[rVV10] AuPS2 (Pm): computed band-gap energy = 0.47 eV